Simulation summary

r2SCAN gives La2PdZn4Ga3 intermetallic in P-4m2 a field gradient Vzz (La) of -3.51 ×10²¹ V/m², a field gradient's asymmetry (La) of 0.94, a quadrupole coupling size (La) of 17.5 MHz, a highest NQR line (La) of 3.39 MHz, a field gradient Vzz (Pd) of 9.92 ×10²¹ V/m² and a field gradient's asymmetry (Pd) of 0.00.
r2SCAN predicts that Zn4InSn in F-43m has a field gradient Vzz (Zn) of -2.79 ×10²¹ V/m², a field gradient's asymmetry (Zn) of 0.00, a quadrupole coupling size (Zn) of 8.24 MHz, a highest NQR line (Zn) of 2.47 MHz, a field gradient Vzz (In) of 0.00 ×10²¹ V/m² and a field gradient Vzz (Sn) of 0.00 ×10²¹ V/m².
r2SCAN predicts that Sc8CO3S3 in R-3m has a field gradient Vzz (C) of -0.06 ×10²¹ V/m², a field gradient's asymmetry (C) of 0.00, a field gradient Vzz (O) of 1.02 ×10²¹ V/m², a field gradient's asymmetry (O) of 0.74, a quadrupole coupling size (O) of 0.631 MHz and a highest NQR line (O) of 0.174 MHz.
r²SCAN+rVV10 predicts that Zr3SbSe8 in R-3m has a field gradient Vzz (Zr) of -1.23 ×10²¹ V/m², a field gradient's asymmetry (Zr) of 0.53, a quadrupole coupling size (Zr) of 5.24 MHz, a highest NQR line (Zr) of 1.50 MHz, a field gradient Vzz (Sb) of -4.80 ×10²¹ V/m² and a field gradient's asymmetry (Sb) of 0.01.